Calculated properties

DFT-PBE predicts that trigonal ordered Al₀.₅Ga₀.₅N [P3̄m1] (4/4 superlattice) has a hole effective mass mh* harmonically averaged over directions of 0.510 m_e.